We ran DD-PBE0 on F-doped amorphous In-Ga-O (one F_O, In:Ga = 1:5) (at an O site with original bond lengths of 1.91, 2.06 and 2.07 Å (Ga–O) and 2.33 Å (In–O)) (remark: a learned potential made the glass; not checked against measurements; one site in one model) and found that its Fermi level, counted upwards from the conduction band minimum, at which the ion takes two electrons and parts into a neutral O vacancy and a distant ion (charge +1) is 0.09 eV.
When F_O in a-InGaZnO4 (on the O site with neighbors Zn (1.92 Å), Zn (1.95 Å), In (2.09 Å) and Zn (2.22 Å) in the pristine host) is calculated with HSE06 (remark: a learned potential made the glass; not checked against measurements; one site in one model), the Fermi level, counted upwards from the conduction band minimum, at which the ion takes two electrons and parts into a neutral O vacancy and a distant ion (charge +1) is 0.43 eV.
We ran r²SCAN on substitutional Cl at the O site in a-InGaZnO with In:Ga:Zn = 1:2:1 (O site, d(O–Ga) = 1.84, 1.93 Å, d(O–In) = 2.10 Å and d(O–Zn) = 2.30 Å in the defect-free cell) (remark: a learned potential made the glass; not checked against measurements; one site in one model; includes a lasting rearrangement of the glass) and found that its Fermi level, counted upwards from the conduction band minimum, at which the ion takes two electrons and parts into a neutral O vacancy and a distant ion (charge +1) is 0.61 eV.
We ran r²SCAN on substitutional F at the O site in a-InGaZnO with In:Ga:Zn = 2:1:2 (on O site, pre-defect bond distances 1.90 Å to Ga and 2.05/2.05/2.05 Å to Zn) (remark: a learned potential made the glass; not checked against measurements; one site in one model) and found that its Fermi level, counted upwards from the conduction band minimum, at which the ion takes two electrons and parts into a neutral O vacancy and a distant ion (charge +1) is 1.18 eV.
When substitutional F at the O site in a-InGaZnO with In:Ga:Zn = 2:3:1 (O site, d(O–Ga) = 1.88, 2.02 Å, d(O–Zn) = 2.12 Å and d(O–In) = 2.22 Å in the defect-free cell) is calculated with HSE06 (relaxed in HSE06) (remark: a learned potential made the glass; not checked against measurements; one site in one model; includes a lasting rearrangement of the glass), the Fermi level, counted upwards from the conduction band minimum, at which the ion takes two electrons and parts into a neutral O vacancy and a distant ion (charge +1) is 0.72 eV.
We ran r²SCAN on substitutional F at the O site in a-InGaZnO with In:Ga:Zn = 1:4:1 (3-fold O site, pre-defect bonds to Ga of 1.83/1.92/2.15 Å) (remark: a learned potential made the glass; not checked against measurements; one site in one model) and found that its Fermi level, counted upwards from the conduction band minimum, at which the ion takes two electrons and parts into a neutral O vacancy and a distant ion (charge +1) is 0.52 eV.
We ran HSE06 on substitutional F at the O site in a-InGaZnO with In:Ga:Zn = 2:1:1 (O site with d(O–Ga) = 1.87 Å and d(O–In) = 2.10, 2.25 Å in the defect-free cell) (remark: a learned potential made the glass; not checked against measurements; one site in one model) and found that its Fermi level, counted upwards from the conduction band minimum, at which the ion takes two electrons and parts into a neutral O vacancy and a distant ion (charge +1) is 0.81 eV.
When Cl on O's site in amorphous In-Zn oxide (In:Zn = 1:3) (at an O site originally bonded to Zn at 1.92 Å, Zn at 2.15 Å, In at 2.17 Å, In at 2.43 Å) is calculated with HSE06 (remark: a learned potential made the glass; not checked against measurements; one site in one model; includes a lasting rearrangement of the glass), the Fermi level, counted upwards from the conduction band minimum, at which the ion takes two electrons and parts into a neutral O vacancy and a distant ion (charge +1) is 0.86 eV.
We ran HISS on F-doped amorphous In-Zn-O (one F_O, In:Zn = 1:2) (O site, d(O–Zn) = 2.02, 2.04 Å and d(O–In) = 2.09, 2.16 Å in the pristine structure) (remark: a learned potential made the glass; not checked against measurements; one site in one model) and found that its Fermi level, counted upwards from the conduction band minimum, at which the ion takes two electrons and parts into a neutral O vacancy and a distant ion (charge +1) is 0.45 eV.
When F on O's site in amorphous In-Ga-Zn oxide (In:Ga:Zn = 5:1:6) (at an O site originally bonded to In at 1.99 Å, In at 2.19 Å, In at 2.20 Å, In at 2.24 Å) is calculated with HSE06 (remark: a learned potential made the glass; not checked against measurements; one site in one model), the Fermi level, counted upwards from the conduction band minimum, at which the ion takes two electrons and parts into a neutral O vacancy and a distant ion (charge +1) is 0.10 eV.
We ran HSE06 (relaxed in HSE06) on substitutional Cl at the O site in a-InGaZnO with In:Ga:Zn = 1:3:6 (on O site, pre-defect bond distances 1.84 Å to Ga and 1.99/2.01/2.07 Å to Zn) (remark: a learned potential made the glass; not checked against measurements; one site in one model) and found that its Fermi level, counted upwards from the conduction band minimum, at which the ion takes two electrons and parts into a neutral O vacancy and a distant ion (charge +1) is 0.24 eV.
We ran HSE06 (relaxed in HSE06) on F-doped amorphous Ga-Zn-O (one F_O, Ga:Zn = 1:1) (O site, d(O–Ga) = 1.92, 1.96 Å and d(O–Zn) = 2.00, 2.21 Å in the pristine structure) (remark: a learned potential made the glass; not checked against measurements; one site in one model) and found that its Fermi level, counted upwards from the conduction band minimum, at which the ion takes two electrons and parts into a neutral O vacancy and a distant ion (charge +1) is 0.39 eV.
We ran r²SCAN on substitutional F at the O site in a-InGaZnO with In:Ga:Zn = 2:1:3 (on O site, pre-defect bond distances 1.87 Å to Ga and 1.97/2.02/2.20 Å to Zn) (remark: a learned potential made the glass; not checked against measurements; one site in one model) and found that its Fermi level, counted upwards from the conduction band minimum, at which the ion takes two electrons and parts into a neutral O vacancy and a distant ion (charge +1) is 1.06 eV.
We ran r²SCAN on F on O's site in amorphous In-Ga-Zn oxide (In:Ga:Zn = 3:1:1) (at an O site originally bonded to Zn at 2.00 Å, Zn at 2.06 Å, In at 2.12 Å, In at 2.21 Å) (remark: a learned potential made the glass; not checked against measurements; one site in one model) and found that its Fermi level, counted upwards from the conduction band minimum, at which the ion takes two electrons and parts into a neutral O vacancy and a distant ion (charge +1) is 1.06 eV.
When F-doped amorphous In-Ga-O (one F_O, In:Ga = 1:2) (O site with d(O–Ga) = 1.78 Å and d(O–In) = 2.05, 2.12 Å in the defect-free cell) is calculated with r²SCAN (remark: a learned potential made the glass; not checked against measurements; one site in one model), the Fermi level, counted upwards from the conduction band minimum, at which the ion takes two electrons and parts into a neutral O vacancy and a distant ion (charge +1) is 0.41 eV.
When F-doped amorphous Ga-Zn-O (one F_O, Ga:Zn = 2:1) (O site, d(O–Ga) = 1.85, 2.03 Å and d(O–Zn) = 2.12, 2.15 Å in the pristine structure) is calculated with HSE06 (relaxed in HSE06) (remark: a learned potential made the glass; not checked against measurements; one site in one model), the Fermi level, counted upwards from the conduction band minimum, at which the ion takes two electrons and parts into a neutral O vacancy and a distant ion (charge +1) is 0.34 eV.